Computed values

Q: What does GGA-PBEsol give for orthorhombic K₂SICl₃Br₂ (space group Fmm2)?
A: The energy of formation is -0.98 eV/atom.

Q: What does PET-OMAD-S (machine-learned potential) give for cubic Sn₃Pb (space group Pm3̄m)?
A: The energy of formation is 0.00 eV/atom.

Q: What does GGA-PBEsol give for monoclinic Cd₃Al₃Sb₃SO₂ (space group Cm)?
A: The energy of formation is -0.59 eV/atom.

Q: What does r²SCAN give for rhombohedral Mo₃C₂ (space group R3̄c)?
A: The energy of formation is -0.11 eV/atom.
Measurements on Mo3C2 (phase not stated) find a formation enthalpy of -64 kJ/mol.